{"compound": "otherwise H-covered Si(001)-2×1", "system": "band of the umbrella of SiH3 bonded to Si (mixed with the umbrella of SiH3 bonded to Ge; one mode per cell) at the reacting site after the step Si2H6(g) → SiH3* + SiH3* (at the two atoms of one dimer (bare Si and bare Ge)), 2.4 nm² cell", "method": "rev-vdW-DF2", "remark": "not checked against measurements; the product may have lower forms", "I_IR per cell (E ⊥ surface) [km/mol]": 170}
{"compound": "Q³ α-cristobalite SiO2(101) surface (4.9 SiOH nm⁻²)", "system": "band of the Mo-C stretch of C bonded to Mo and O (mixed with the skeletal bend at C bonded to Mo and O; the higher in wavenumber of 2 such; one mode per cell) at the reacting site after the step Mo(CO)6 → Mo(CO)5* + CO, 1.6 nm² cell", "method": "PBEsol", "remark": "not checked against measurements; the product may have lower forms", "I_IR per cell (E ⊥ surface) [km/mol]": 0.1}